Relaxed structures from a DFT study of these cases:
- tricarbonyl(trimethylenemethane)ruthenium adsorbed on a full inhibitor layer of (3-aminopropyl)triethoxysilane (bound by APTES → SiC9H22NO3* + ½ H2; 1.3 per nm²) on bare Ru(0001)
- the reaction Ru(tmm)(CO)3 → Ru(tmm)(CO)2* + CO* (Ru(tmm)(CO)3 = tricarbonyl(trimethylenemethane)ruthenium) at a full inhibitor layer of (3-aminopropyl)triethoxysilane (bound by APTES → SiC9H22NO3* + ½ H2; 1.3 per nm²) on bare Ru(0001)
- the reaction Ru(tmm)(CO)3 → Ru(tmm)(CO)3* (between the inhibitors; Ru(tmm)(CO)3 = tricarbonyl(trimethylenemethane)ruthenium) at a full inhibitor layer of (3-aminopropyl)triethoxysilane (bound by APTES → SiC9H22NO3* + ½ H2; 1.3 per nm²) on bare Ru(0001)
- the reaction Ru(tmm)(CO)3 → C7H5O3Ru* + H* (by C-H scission; Ru(tmm)(CO)3 = tricarbonyl(trimethylenemethane)ruthenium) at a full inhibitor layer of (3-aminopropyl)triethoxysilane (bound by APTES → SiC9H22NO3* + ½ H2; 1.3 per nm²) on bare Ru(0001)
- the reaction [C9H22NO3Si]* + Ru(tmm)(CO)3 → [C9H22NO3Si]Ru(tmm)(CO)2* + CO (Ru(tmm)(CO)3 = tricarbonyl(trimethylenemethane)ruthenium) at a full inhibitor layer of (3-aminopropyl)triethoxysilane (bound by APTES → SiC9H22NO3* + ½ H2; 1.3 per nm²) on bare Ru(0001)
- tricarbonyl(trimethylenemethane)ruthenium adsorbed on a full inhibitor layer of (3-aminopropyl)triethoxysilane (bound by APTES → SiC9H22NO3* + ½ H2; 1.3 per nm²), less one molecule per cell, on bare Ru(0001)
- the reaction Ru(tmm)(CO)3 → Ru(tmm)(CO)2* + CO* (Ru(tmm)(CO)3 = tricarbonyl(trimethylenemethane)ruthenium) at a full inhibitor layer of (3-aminopropyl)triethoxysilane (bound by APTES → SiC9H22NO3* + ½ H2; 1.3 per nm²), less one molecule per cell, on bare Ru(0001)

They can include metastable forms and reference structures, such as a clean host or a free molecule. Learned potentials proposed many of the starting structures, and made any amorphous part.

A slab (C25H50N2O9Ru101Si2), relaxed in r2SCAN+rVV10 with the first 50 atoms held:
189
Lattice="13.485 0 0 -6.7425 11.6784 0 0 0 30" pbc="T T F"
Ru 0 1.557 6
Ru 2.697 1.557 6
Ru 5.394 1.557 6
Ru 8.091 1.557 6
Ru 10.788 1.557 6
Ru -1.349 3.893 6
Ru 1.348 3.893 6
Ru 4.045 3.893 6
Ru 6.742 3.893 6
Ru 9.439 3.893 6
Ru -2.697 6.229 6
Ru 0 6.229 6
Ru 2.697 6.229 6
Ru 5.394 6.229 6
Ru 8.091 6.229 6
Ru -4.046 8.564 6
Ru -1.349 8.564 6
Ru 1.348 8.564 6
Ru 4.045 8.564 6
Ru 6.742 8.564 6
Ru -5.394 10.9 6
Ru -2.697 10.9 6
Ru 0 10.9 6
Ru 2.697 10.9 6
Ru 5.394 10.9 6
Ru 1.348 0.779 8.126
Ru 4.045 0.779 8.126
Ru 6.742 0.779 8.126
Ru 9.439 0.779 8.126
Ru 12.136 0.779 8.126
Ru 0 3.114 8.126
Ru 2.697 3.114 8.126
Ru 5.394 3.114 8.126
Ru 8.091 3.114 8.126
Ru 10.788 3.114 8.126
Ru -1.349 5.45 8.126
Ru 1.348 5.45 8.126
Ru 4.045 5.45 8.126
Ru 6.742 5.45 8.126
Ru 9.439 5.45 8.126
Ru -2.697 7.786 8.126
Ru 0 7.786 8.126
Ru 2.697 7.786 8.126
Ru 5.394 7.786 8.126
Ru 8.091 7.786 8.126
Ru -4.046 10.121 8.126
Ru -1.349 10.121 8.126
Ru 1.348 10.121 8.126
Ru 4.045 10.121 8.126
Ru 6.742 10.121 8.126
Ru 2.699 1.559 10.243
Ru 6.748 3.894 10.248
Ru 0.012 6.226 10.223
Ru 2.696 6.219 10.237
Ru 8.092 6.211 10.246
Ru -4.04 8.559 10.232
Ru -1.352 8.56 10.243
Ru 1.353 8.565 10.25
Ru 6.731 8.57 10.237
Ru -2.699 10.898 10.235
Ru -0.007 10.903 10.23
Ru 5.39 10.903 10.203
Ru -0.021 1.545 10.273
Ru 5.394 1.565 10.256
Ru 8.074 1.57 10.256
Ru 10.805 1.555 10.286
Ru -1.331 3.894 10.257
Ru 1.356 3.901 10.263
Ru 4.048 3.893 10.258
Ru 9.432 3.888 10.267
Ru -2.693 6.233 10.253
Ru 5.387 6.221 10.253
Ru 4.051 8.57 10.259
Ru -5.414 10.907 10.258
Ru 2.706 10.904 10.258
Ru 1.381 0.776 12.285
Ru 4.015 0.774 12.275
Ru 6.707 0.759 12.329
Ru 9.411 0.79 12.3
Ru 0.075 3.092 12.33
Ru 2.753 3.104 12.274
Ru 5.385 3.145 12.316
Ru 10.82 3.147 12.29
Ru -1.364 5.433 12.315
Ru 1.356 5.485 12.346
Ru 4.058 5.462 12.295
Ru 6.729 5.463 12.296
Ru 9.415 5.461 12.282
Ru 5.381 7.733 12.299
Ru -2.666 7.799 12.345
Ru -0.01 7.793 12.268
Ru 2.7 7.777 12.333
Ru 8.059 7.768 12.285
Ru -1.329 10.112 12.262
Ru 1.311 10.076 12.324
Ru -4.032 10.152 12.291
Ru 8.117 3.109 12.39
Ru 4.004 10.088 12.408
Ru 6.822 10.066 12.365
Ru 12.116 0.792 12.501
C 2.738 9.359 13.786
H 8.102 8.078 14.126
C 7.886 9.221 14.06
H 9.374 0.824 14.252
H 11.311 3.756 14.348
C -1.777 4.798 14.316
H -4.635 9.755 14.286
N 6.424 0.696 14.478
C 11.956 1.093 14.494
C 8.477 2.856 14.527
N -2.641 8.066 14.527
H 1.307 1.285 14.592
O 0.456 3.121 14.553
H -2.13 8.941 14.637
Ru 5.426 10.759 14.556
H -0.974 11.609 14.621
H 5.917 1.554 14.705
H 9.414 3.407 14.682
O 0.989 5.716 14.714
H 9.799 5.83 14.67
H 5.612 7.846 14.728
H 2.438 2.617 14.843
H -3.598 8.26 14.804
O 2.461 9.281 14.948
C 8.749 1.418 14.986
H 2.735 6.706 15.045
C 1.441 2.245 15.117
H 3.823 4.06 15.082
Si -0.14 4.565 15.106
O 5.743 3.424 15.194
C -2.702 5.681 15.152
C 6.981 9.459 15.219
O 11.708 1.915 15.321
H -1.016 7.041 15.291
C 7.578 0.542 15.383
C -2.096 7.049 15.439
C 5.786 8.71 15.375
H 1.145 11.175 15.369
Si 7.31 3.731 15.632
O 7.574 5.349 15.736
C 1.958 6.247 15.66
H 9.445 1.422 15.83
C 4.66 4.16 15.779
H 4.916 5.225 15.794
H -5.474 11.239 15.802
C 7.135 10.635 15.998
C 4.295 10.909 16.015
H -2.945 5.188 16.102
H 0.854 8.045 16.065
H 2.394 5.409 16.207
H 7.263 0.798 16.4
H 5.324 8.642 16.353
H -2.287 7.357 16.474
H 8.594 7.701 16.491
C 1.308 2.027 16.604
C 1.349 7.247 16.614
O -0.161 4.616 16.742
H 6.322 6.693 16.651
H 0.32 1.633 16.839
H 2.055 1.291 16.908
C 7.209 6.105 16.894
H 6.764 10.661 17.016
O 3.676 11.027 16.986
H 4.091 2.575 17.116
H -1.914 3.569 17.106
H 1.483 2.942 17.166
O 7.421 3.139 17.179
H 9.498 3.206 17.176
C 4.324 3.64 17.16
H 2.152 7.715 17.189
H 0.651 6.768 17.297
C 8.334 7.024 17.308
H 3.458 4.165 17.569
H 9.22 6.455 17.592
C -1.075 4.007 17.651
H 6.948 5.433 17.719
H 5.162 3.769 17.843
C 8.658 3.206 17.884
H -0.56 3.183 18.153
H -2.063 5.85 18.194
H 8.024 7.636 18.158
H 8.798 1.091 18.28
H 8.705 4.152 18.44
C -1.537 5.022 18.671
C 8.779 2.033 18.829
H -0.687 5.429 19.221
H 9.704 2.103 19.405
H -2.216 4.552 19.387
H 7.938 2.019 19.524

A slab (C25H50N2O9Ru101Si2), relaxed in r2SCAN+rVV10 with the first 50 atoms held:
189
Lattice="13.485 0 0 -6.7425 11.6784 0 0 0 30" pbc="T T F"
Ru 0 1.557 6
Ru 2.697 1.557 6
Ru 5.394 1.557 6
Ru 8.091 1.557 6
Ru 10.788 1.557 6
Ru -1.349 3.893 6
Ru 1.348 3.893 6
Ru 4.045 3.893 6
Ru 6.742 3.893 6
Ru 9.439 3.893 6
Ru -2.697 6.229 6
Ru 0 6.229 6
Ru 2.697 6.229 6
Ru 5.394 6.229 6
Ru 8.091 6.229 6
Ru -4.046 8.564 6
Ru -1.349 8.564 6
Ru 1.348 8.564 6
Ru 4.045 8.564 6
Ru 6.742 8.564 6
Ru -5.394 10.9 6
Ru -2.697 10.9 6
Ru 0 10.9 6
Ru 2.697 10.9 6
Ru 5.394 10.9 6
Ru 1.348 0.779 8.126
Ru 4.045 0.779 8.126
Ru 6.742 0.779 8.126
Ru 9.439 0.779 8.126
Ru 12.136 0.779 8.126
Ru 0 3.114 8.126
Ru 2.697 3.114 8.126
Ru 5.394 3.114 8.126
Ru 8.091 3.114 8.126
Ru 10.788 3.114 8.126
Ru -1.349 5.45 8.126
Ru 1.348 5.45 8.126
Ru 4.045 5.45 8.126
Ru 6.742 5.45 8.126
Ru 9.439 5.45 8.126
Ru -2.697 7.786 8.126
Ru 0 7.786 8.126
Ru 2.697 7.786 8.126
Ru 5.394 7.786 8.126
Ru 8.091 7.786 8.126
Ru -4.046 10.121 8.126
Ru -1.349 10.121 8.126
Ru 1.348 10.121 8.126
Ru 4.045 10.121 8.126
Ru 6.742 10.121 8.126
Ru 2.698 1.56 10.239
Ru 5.393 1.565 10.245
Ru 6.747 3.899 10.247
Ru 0.008 6.227 10.208
Ru 2.697 6.219 10.25
Ru -4.041 8.56 10.233
Ru 4.056 8.571 10.247
Ru -5.412 10.91 10.249
Ru -2.7 10.9 10.225
Ru 0 10.902 10.249
Ru 2.698 10.917 10.205
Ru 5.382 10.897 10.227
Ru -0.021 1.544 10.271
Ru 8.081 1.576 10.257
Ru 10.806 1.557 10.295
Ru -1.33 3.894 10.259
Ru 1.354 3.897 10.262
Ru 4.048 3.895 10.253
Ru 9.431 3.887 10.275
Ru -2.687 6.229 10.252
Ru 5.395 6.224 10.258
Ru 8.093 6.214 10.252
Ru -1.344 8.556 10.256
Ru 1.348 8.562 10.252
Ru 6.737 8.569 10.255
Ru 1.386 0.77 12.28
Ru 4.02 0.78 12.273
Ru 6.707 0.785 12.329
Ru 9.403 0.772 12.296
Ru 0.068 3.084 12.33
Ru 2.763 3.105 12.272
Ru 5.38 3.138 12.3
Ru 10.826 3.149 12.3
Ru -1.36 5.434 12.323
Ru 1.369 5.478 12.332
Ru 4.06 5.46 12.298
Ru 6.732 5.455 12.306
Ru 9.422 5.463 12.285
Ru 0.004 7.801 12.335
Ru 2.738 7.789 12.287
Ru 5.358 7.763 12.305
Ru 8.072 7.77 12.297
Ru -1.35 10.13 12.3
Ru 1.369 10.083 12.348
Ru 3.965 10.083 12.297
Ru -4.022 10.159 12.282
Ru 8.101 3.123 12.401
Ru -2.686 7.786 12.352
Ru 6.848 10.06 12.367
Ru 12.121 0.769 12.49
C 0.087 9.302 13.759
C 7.848 9.228 14.107
H 9.403 0.91 14.217
H 8.08 8.094 14.158
C -1.716 4.784 14.338
H -2.074 3.724 14.374
H -4.697 9.77 14.367
N 6.465 0.718 14.477
C 11.941 0.922 14.493
C 8.478 2.918 14.544
N -2.674 8.021 14.538
Ru 5.201 10.547 14.451
H 1.371 1.282 14.566
O 0.425 3.072 14.567
O 1.178 5.598 14.598
H 5.959 1.572 14.715
H 2.449 2.671 14.744
H 9.415 3.482 14.655
H 9.837 5.753 14.717
H 5.696 7.662 14.731
H -2.202 8.909 14.702
H -0.905 11.616 14.658
H -3.644 8.15 14.803
H 3.217 5.605 14.853
H 2.492 7.983 14.911
O -0.128 9.38 14.949
C 8.783 1.48 14.972
C 1.481 2.256 15.075
Si -0.049 4.58 15.073
C -2.653 5.641 15.185
C 6.867 9.429 15.21
H -1.008 7.06 15.313
C 5.737 8.574 15.332
C 7.63 0.59 15.369
O 11.793 1.695 15.385
C 2.331 5.893 15.436
H 1.203 11.229 15.358
C -2.09 7.027 15.453
O 5.812 3.284 15.573
C 3.882 10.541 15.749
H 9.498 1.467 15.802
Si 7.386 3.723 15.779
O 7.576 5.353 15.835
C 2.355 7.35 15.797
H -5.819 11.319 15.825
C 6.869 10.607 15.988
H 3.874 3.551 16.101
H -2.861 5.146 16.142
H 2.273 5.269 16.33
H 1.431 7.655 16.289
H 5.254 8.494 16.298
H 7.318 0.831 16.392
H -2.29 7.345 16.482
H 3.19 7.544 16.474
H 8.433 7.785 16.502
C 1.432 2.056 16.569
C 4.825 3.368 16.605
O 3.123 10.485 16.624
O 0.006 4.753 16.702
H 4.546 1.238 16.787
H 2.156 1.287 16.84
H 6.251 6.585 16.809
H 0.44 1.72 16.868
C 7.205 6.089 17.004
H 6.413 10.611 16.97
H 1.685 2.969 17.11
H 9.777 3.267 17.053
H -1.635 3.577 17.193
H 5.026 4.231 17.25
O 7.723 3.16 17.305
C 8.271 7.106 17.34
C 4.773 2.096 17.425
H 9.213 6.609 17.579
C -0.829 4.135 17.679
H 5.727 1.925 17.92
C 9.029 3.261 17.856
H 7.064 5.408 17.851
H -2.011 5.888 18.133
H 9.227 1.151 18.24
H 3.992 2.169 18.185
H -0.224 3.406 18.228
H 7.966 7.706 18.2
H 9.123 4.214 18.396
C -1.361 5.174 18.639
C 9.285 2.095 18.784
H -0.537 5.727 19.093
H 10.281 2.172 19.227
H -1.933 4.691 19.435
H 8.548 2.078 19.589

A slab (C18H44N2O6Ru100Si2), relaxed in r2SCAN+rVV10 with the first 50 atoms held:
172
Lattice="13.485 0 0 -6.7425 11.6784 0 0 0 27.5" pbc="T T F"
Ru 0 1.557 6
Ru 2.697 1.557 6
Ru 5.394 1.557 6
Ru 8.091 1.557 6
Ru 10.788 1.557 6
Ru -1.349 3.893 6
Ru 1.348 3.893 6
Ru 4.045 3.893 6
Ru 6.742 3.893 6
Ru 9.439 3.893 6
Ru -2.697 6.229 6
Ru 0 6.229 6
Ru 2.697 6.229 6
Ru 5.394 6.229 6
Ru 8.091 6.229 6
Ru -4.046 8.564 6
Ru -1.349 8.564 6
Ru 1.348 8.564 6
Ru 4.045 8.564 6
Ru 6.742 8.564 6
Ru -5.394 10.9 6
Ru -2.697 10.9 6
Ru 0 10.9 6
Ru 2.697 10.9 6
Ru 5.394 10.9 6
Ru 1.348 0.779 8.126
Ru 4.045 0.779 8.126
Ru 6.742 0.779 8.126
Ru 9.439 0.779 8.126
Ru 12.136 0.779 8.126
Ru 0 3.114 8.126
Ru 2.697 3.114 8.126
Ru 5.394 3.114 8.126
Ru 8.091 3.114 8.126
Ru 10.788 3.114 8.126
Ru -1.349 5.45 8.126
Ru 1.348 5.45 8.126
Ru 4.045 5.45 8.126
Ru 6.742 5.45 8.126
Ru 9.439 5.45 8.126
Ru -2.697 7.786 8.126
Ru 0 7.786 8.126
Ru 2.697 7.786 8.126
Ru 5.394 7.786 8.126
Ru 8.091 7.786 8.126
Ru -4.046 10.121 8.126
Ru -1.349 10.121 8.126
Ru 1.348 10.121 8.126
Ru 4.045 10.121 8.126
Ru 6.742 10.121 8.126
Ru -0.008 1.551 10.243
Ru 2.702 1.558 10.239
Ru 8.085 1.565 10.25
Ru 9.427 3.889 10.249
Ru 0.006 6.23 10.237
Ru -4.05 8.564 10.247
Ru -1.345 8.558 10.249
Ru 6.738 8.565 10.243
Ru -2.698 10.904 10.224
Ru 0.003 10.899 10.247
Ru 5.391 10.903 10.246
Ru 5.396 1.561 10.268
Ru 10.792 1.559 10.258
Ru -1.335 3.903 10.258
Ru 1.35 3.89 10.266
Ru 4.044 3.893 10.259
Ru 6.739 3.892 10.269
Ru -2.686 6.231 10.258
Ru 2.698 6.22 10.269
Ru 5.39 6.225 10.261
Ru 8.084 6.229 10.253
Ru 1.348 8.564 10.254
Ru 4.046 8.561 10.258
Ru -5.394 10.895 10.251
Ru 2.7 10.9 10.256
Ru 1.366 0.744 12.286
Ru 6.755 0.729 12.333
Ru 12.125 0.734 12.286
Ru 4.01 0.756 12.29
Ru 9.459 0.758 12.301
Ru 0.023 3.052 12.327
Ru 2.72 3.097 12.28
Ru 5.356 3.113 12.35
Ru 8.121 3.106 12.349
Ru 10.818 3.126 12.284
Ru -1.375 5.428 12.338
Ru 4.024 5.468 12.294
Ru 9.422 5.48 12.266
Ru -2.7 7.815 12.341
Ru 0.012 7.811 12.29
Ru 2.706 7.798 12.302
Ru 5.378 7.8 12.298
Ru 8.064 7.819 12.282
Ru -4.054 10.143 12.289
Ru -1.345 10.115 12.266
Ru 1.361 10.076 12.294
Ru 4.045 10.108 12.315
Ru 6.737 10.121 12.302
Ru 1.355 5.455 12.356
Ru 6.739 5.489 12.353
H 9.56 1.186 14.339
H 11.152 3.754 14.338
C -1.873 4.784 14.343
N 6.658 0.553 14.507
H 0.659 0.919 14.475
C 8.358 3.009 14.51
N -2.758 8.098 14.517
O 0.01 2.833 14.61
H 9.728 5.867 14.612
H -2.276 8.989 14.628
H -0.569 11.345 14.628
H 5.987 1.288 14.717
O 5.443 3.133 14.69
H 9.148 3.744 14.689
O 1.057 5.332 14.694
O 6.867 5.427 14.689
H -3.735 8.271 14.745
H 3.432 3.396 14.821
H 5.499 6.944 14.884
H 7.72 7.971 14.918
H 2.983 5.878 15.017
C 8.836 1.664 15.055
C 0.825 1.78 15.149
H 1.872 2.064 15.064
Si -0.249 4.399 15.101
C -2.796 5.708 15.142
Si 6.886 3.831 15.154
H -1.112 7.076 15.239
H 1.536 7.906 15.178
C 7.797 0.627 15.441
C -2.192 7.083 15.416
C 4.261 3.212 15.518
C 6.293 6.487 15.489
H 1.528 11.32 15.464
H 3.906 1.089 15.62
C 2.054 5.865 15.596
C 7.351 7.502 15.84
H 9.477 1.813 15.94
C 1.686 7.256 16.046
H 10.407 5.249 16.099
H 4.348 4.071 16.186
C 4.081 1.933 16.298
H 7.409 0.845 16.445
H 2.159 5.184 16.444
H 5.845 6.051 16.387
H 8.182 7.037 16.379
H -2.361 7.382 16.459
H 6.925 8.298 16.456
H -0.624 1.178 16.623
C 0.449 1.369 16.551
H 2.499 7.672 16.647
H 0.778 7.244 16.653
H 0.973 0.439 16.784
O 6.715 3.803 16.801
O -0.221 4.5 16.75
H 4.963 1.736 16.912
H 3.22 2.02 16.964
H -2.073 3.597 17.044
H 8.738 4.098 17.169
H 0.733 2.119 17.288
C -1.227 3.997 17.621
C 7.773 4.122 17.694
H 7.627 5.146 18.062
H -2.162 5.9 18.055
H -0.808 3.16 18.186
H 7.956 2.127 18.474
C -1.682 5.074 18.58
C 7.78 3.139 18.842
H -0.827 5.47 19.13
H -2.394 4.661 19.298
H 6.822 3.153 19.363
H 8.568 3.388 19.556

A slab (C25H50N2O9Ru101Si2), relaxed in r2SCAN+rVV10 with the first 50 atoms held:
189
Lattice="13.485 0 0 -6.7425 11.6784 0 0 0 30" pbc="T T F"
Ru 0 1.557 6
Ru 2.697 1.557 6
Ru 5.394 1.557 6
Ru 8.091 1.557 6
Ru 10.788 1.557 6
Ru -1.349 3.893 6
Ru 1.348 3.893 6
Ru 4.045 3.893 6
Ru 6.742 3.893 6
Ru 9.439 3.893 6
Ru -2.697 6.229 6
Ru 0 6.229 6
Ru 2.697 6.229 6
Ru 5.394 6.229 6
Ru 8.091 6.229 6
Ru -4.046 8.564 6
Ru -1.349 8.564 6
Ru 1.348 8.564 6
Ru 4.045 8.564 6
Ru 6.742 8.564 6
Ru -5.394 10.9 6
Ru -2.697 10.9 6
Ru 0 10.9 6
Ru 2.697 10.9 6
Ru 5.394 10.9 6
Ru 1.348 0.779 8.126
Ru 4.045 0.779 8.126
Ru 6.742 0.779 8.126
Ru 9.439 0.779 8.126
Ru 12.136 0.779 8.126
Ru 0 3.114 8.126
Ru 2.697 3.114 8.126
Ru 5.394 3.114 8.126
Ru 8.091 3.114 8.126
Ru 10.788 3.114 8.126
Ru -1.349 5.45 8.126
Ru 1.348 5.45 8.126
Ru 4.045 5.45 8.126
Ru 6.742 5.45 8.126
Ru 9.439 5.45 8.126
Ru -2.697 7.786 8.126
Ru 0 7.786 8.126
Ru 2.697 7.786 8.126
Ru 5.394 7.786 8.126
Ru 8.091 7.786 8.126
Ru -4.046 10.121 8.126
Ru -1.349 10.121 8.126
Ru 1.348 10.121 8.126
Ru 4.045 10.121 8.126
Ru 6.742 10.121 8.126
Ru -0.004 1.552 10.249
Ru 2.701 1.554 10.233
Ru 0.002 6.227 10.221
Ru 5.389 6.225 10.243
Ru -4.046 8.56 10.243
Ru -1.347 8.559 10.246
Ru 6.74 8.564 10.234
Ru -5.395 10.895 10.25
Ru -2.701 10.906 10.226
Ru -0.007 10.903 10.244
Ru 2.691 10.893 10.226
Ru 5.391 1.569 10.264
Ru 8.094 1.564 10.276
Ru 10.782 1.556 10.275
Ru -1.338 3.901 10.265
Ru 1.339 3.894 10.263
Ru 4.046 3.894 10.258
Ru 6.744 3.889 10.274
Ru 9.424 3.887 10.258
Ru -2.682 6.227 10.262
Ru 2.696 6.214 10.26
Ru 8.09 6.227 10.253
Ru 1.343 8.565 10.261
Ru 4.045 8.564 10.253
Ru 5.391 10.905 10.256
Ru 1.376 0.737 12.279
Ru 4.012 0.756 12.282
Ru 6.73 0.782 12.337
Ru 9.465 0.754 12.324
Ru 12.163 0.761 12.288
Ru 0.034 3.058 12.343
Ru 2.702 3.109 12.274
Ru 5.343 3.126 12.344
Ru 10.805 3.128 12.302
Ru 1.35 5.45 12.3
Ru 4.009 5.453 12.279
Ru 6.733 5.501 12.338
Ru 9.431 5.481 12.271
Ru 2.701 7.74 12.327
Ru -0.012 7.751 12.301
Ru 5.412 7.787 12.269
Ru 8.075 7.825 12.275
Ru -4.051 10.138 12.286
Ru -1.365 10.13 12.28
Ru 6.757 10.12 12.292
Ru 8.1 3.114 12.378
Ru -1.36 5.408 12.366
Ru -2.696 7.807 12.354
Ru 1.307 10.087 12.357
Ru 4.113 10.084 12.366
H -0.023 9.336 13.403
C 2.638 10.598 13.786
H 2.682 11.622 14.24
H 10.94 3.671 14.26
C -2.012 4.686 14.298
H 2.005 7.91 14.378
N 6.503 0.709 14.517
H 9.619 5.88 14.53
N -2.687 8.053 14.539
H 5.733 1.367 14.608
H 1.777 1.792 14.628
O -0.022 2.777 14.602
C 8.158 3.219 14.559
O 6.715 5.622 14.61
C 3.4 9.641 14.598
O 5.284 3.312 14.694
H 8.947 3.959 14.695
H 5.66 7.365 14.687
H -2.095 8.865 14.697
H -0.638 11.461 14.651
H 3.246 3.458 14.8
H -3.632 8.348 14.772
C 2.972 8.258 14.783
H -0.028 0.095 14.918
H 9.442 1.544 14.925
H 7.927 8.056 14.929
H 3.71 7.498 14.993
C -2.932 5.639 15.082
Si 6.69 4.061 15.175
C 0.941 1.965 15.319
Si -0.586 4.166 15.334
H -1.175 6.883 15.341
C 8.549 1.994 15.376
C 6.287 6.77 15.367
C -2.259 6.964 15.437
C 4.084 3.403 15.506
O 0.591 5.271 15.545
C 7.466 0.953 15.616
C 4.41 10.034 15.561
H 4.675 11.085 15.588
H 5.249 9.365 15.707
C 0.36 0.654 15.775
C 7.47 7.59 15.814
H 1.192 11.675 15.842
H 3.837 1.288 15.865
H 10.213 5.159 16.011
H 4.109 4.34 16.066
H 1.154 0.053 16.228
H 1.31 2.545 16.167
H 5.674 6.437 16.21
H 8.207 6.978 16.337
C 3.997 2.212 16.43
H 8.873 2.303 16.379
H 2.25 6.068 16.384
H -0.432 0.789 16.511
H 6.888 1.238 16.503
H -2.481 7.242 16.473
H 7.145 8.392 16.481
H 11.337 2.05 16.597
O -0.484 9.326 16.601
C 0.674 9.316 16.62
Ru 2.582 9.46 16.62
C 1.421 5.434 16.707
O 6.49 4.122 16.803
O -0.994 3.759 16.87
H 4.909 2.128 17.021
H 1.834 4.463 17.005
H 3.167 2.33 17.129
C 11.493 2.856 17.326
H 8.452 4.643 17.255
H 10.541 3.394 17.417
H 0.238 7.008 17.575
C 7.479 4.524 17.75
C 3.385 8.221 17.801
C 2.535 10.949 17.774
C 0.696 6.067 17.874
H 7.19 5.502 18.149
H -0.075 5.404 18.259
O 9.245 0.18 18.485
H 7.894 2.533 18.48
H -0.629 1.768 18.587
O 3.844 7.477 18.554
C 11.911 2.307 18.67
H 1.412 6.28 18.669
C 7.573 3.504 18.862
H 11.155 1.628 19.061
H 6.603 3.383 19.347
H -1.434 3.125 19.379
H 8.295 3.829 19.613
